Calculated properties

When the band of the bend of OH bonded to Ga and In (mixed with the bend of OH bonded to two Zn; the 3rd highest in wavenumber of 4 such; one mode per cell) at the reacting site before the step O-H* + WF6 → O-WF5* + HF on amorphous InGaZnO4 with 6.9 OH per nm² (1.2 nm² cell) is calculated with PBEsol (remark: not checked against measurements; one small patch, and a learned potential made the glass; rough, from few k-points), the infrared intensity (per cell, summed over both in-plane directions) is 80 km/mol.

When W on B's site in zinc-blende BP in F-43m (neutral, 1 unpaired electron) is calculated with r2SCAN (remark: rough, as its electronic state depends on the k-points), the displacement of W from the lattice site is 0.01 Å.

We ran RPBE//r²SCAN+rVV10 on a neutral Sb atom on Si's site in H-covered Si(001)-2×1, strained by +1.5% in its plane (2.44 nm² cell) (remark: r2SCAN+rVV10 missed its lab check; a state is metallic, and so sensitive to the k-mesh) and found that its segregation energy from the ninth atomic layer to the sixth atomic layer (negative if favourable) is 0 eV and its segregation energy from the ninth atomic layer to the top atomic layer, with that site's H gone to the gas as ½ H2 (negative if favourable) is -1.39 eV.

We ran LAK on r²SCAN geometries on a Ga atom (bonded to 4 O; 2.98 Å from the defect) at interstitial H (charge -1; as H on metal; nearest metals Zn at 1.7 Å, Zn at 1.8 Å, In at 3.0 Å, Ga at 3.0 Å and In at 3.2 Å) in amorphous multicomponent oxide with In, Ga and Zn cations in a mole ratio of 2:1:2 (remark: such values missed their lab check; a learned potential made the glass; usually not the lowest form at this charge) and found that its quadrupole coupling C_Q of ⁷¹Ga is 14.6 MHz.

We ran r2SCAN on an O atom (bonded to 2 In and 2 Zn at 1.92 to 2.54 Å) in amorphous multicomponent oxide with In, Ga and Zn cations in a mole ratio of 2:1:3 (sample 4, generated by quenching, no defect introduced) (remark: such values missed their lab check; a learned potential made the glass) and found that its quadrupole coupling C_Q of ¹⁷O is 2.17 MHz and its field-gradient asymmetry η is 0.16.

When the reaction Ru(CH2CHCH2)2(cod)* → Ru(CH2CHCH2)(CH2CCH2)(cod)* + H* on Ru(0001) precovered with 1.9 CH2CHCH2 per nm² (1.59 nm² cell, cod: 1,5-cyclooctadiene) is calculated with RPBE//rev-vdW-DF2 (remark: any barrier to entering the layer is left out), the energy of the transition state relative to the gas-phase reactant is 1.51 eV.

We ran DD-PBE0 on HSE06 geometries on the (Mg_Ga–Ga_i) defect complex in β-Ga2O3 in C2/m, no. 12 (charge +1, spin 1/2, on the Ga site with 6 O at a mean 2.00 Å, about C1 symmetry, nucleus: Ga with 4 O at 1.82 to 2.02 Å and 1 Ga at 2.48 Å, part of the defect, 2.48 Å from the atom with the most spin) (remark: this charge is never the stable one) and found that its quadrupole coupling eQVzz/h of ⁶⁹Ga is -28.4 MHz and its net spin on the atom (in its Voronoi cell) is 0.168 electrons.

When the reaction Ir(cod)(Cp)* → Ir(Cp)* + cod* on Ir(211) precovered with 7.7 CO per nm² (1.82 nm² cell, cod: 1,5-cyclooctadiene) is calculated with rev-vdW-DF2 (remark: this method missed its lab check on clean surfaces' barriers; the barrier may be too high, as the path starts above the reactants' lowest state; no saddle was found on the path), the energy of the proposed path's top above the adsorbed reactant is 5.90 eV and the energy of the proposed path's top relative to the gas-phase reactant is 4.23 eV.

We ran ωB97X-D3(BJ) on the homogeneous gas reaction in which IrCl(CO)3 oxidatively adds CH4 to afford IrH(CH3)Cl(CO)3 and found that its activation entropy at 298 K and 1 bar (from separated reactants, singlet path) is -130.2 J/(mol K) and its zero-point contribution to the activation enthalpy (from separated reactants, singlet path) is -2.7 kJ/mol.

We ran LDA on antipolar Pbca-ZrO2 with 3.12% of the host cations replaced by zinc and 3.12% by tungsten (stress-free, Zr30ZnWO64 SQS supercell, one configuration) (remark: not checked against measurements) and found that its shortest edge of the pseudocubic cell is 4.978 Å, its middle edge of the pseudocubic cell is 5.024 Å and its longest edge of the pseudocubic cell is 5.199 Å.

We ran r2SCAN on vacancy-assisted Co migration in CZr in Fm-3m, no. 225 (substituting for C, as a complex with a vacant C site) and found that its magnetic moment of Co (in the lowest state) is 1.37 μB, its relaxation volume (in the lowest state) is 11.1 Å³ and its shortest Co-Zr distance (in the lowest state) is 2.45 Å.

We ran transition-state theory on r²SCAN+rVV10 with PBEsol's prefactor on a single tin adatom at the B-type step edge, with its triangular microfacet, on platinum (111) (remark: this method missed its lab check on barriers; the slab's magnetism may be an artefact) and found that its rate per path of hopping along the step's foot (25 °C) is 420000 s⁻¹, its rate per path of hopping along the step's foot (100 °C) is 8.7e+06 s⁻¹, its rate per path of hopping along the step's foot (250 °C) is 2.8e+08 s⁻¹ and its rate per path of hopping along the step's foot (400 °C) is 1.9e+09 s⁻¹.

When the (Y_Al–V_N) defect complex in wurtzite AlN in P6_3mc, no. 186 (charge +1, atom: Al with 3 N at 1.84 to 1.89 Å, 2.0 Å from the defect) is calculated with HSE06 ΔSCF on r²SCAN geometries (remark: such values missed their lab check, which had only other elements), the core-level Al 2p binding-energy shift (relative to the perfect crystal) is 0.62 eV.

When a Zn atom (bonded to 4 O at 1.87 to 2.04 Å) in non-crystalline Ga-Zn oxide of metal composition Ga:Zn = 1:5 (sample 5, generated by quenching, no defect introduced) is calculated with HSE06 on r²SCAN geometries (remark: such values missed their lab check; a learned potential made the glass), the quadrupole coupling C_Q of ⁶⁷Zn is 27.1 MHz.

We ran r²SCAN ΔSCF on r²SCAN+rVV10 geometries on an F atom (bonded to Ta; F-Ta 1.90 Å; one of 4 alike) of intact adsorbed TaF5 on silicon (100) surface (2×1) whose dimers each carry one hydrogen atom and one OH group, with all the groups on the same side of the row (coverage = 0.85/nm2) (remark: its lab check passed, but had no case like this; the surface is metastable, as it has a lower form) and found that its core-level F 1s binding energy (from the vacuum level of the adsorbate-free surface, calibrated to one measured line) is 689.86 eV.

We ran rev-vdW-DF2 on solid SeOF2 (molecular crystal, space group Pca21, 4 formula units per primitive cell) (remark: the crystal's bond lengths may be wrong, to judge by measurements) and found that its mean Se-O bond length is 1.645 Å, its mean Se-F bond length is 1.783 Å, its shortest intermolecular Se-O contact is 2.59 Å, its shortest intermolecular Se-F contact is 2.89 Å and its shortest intermolecular F-F contact is 2.85 Å.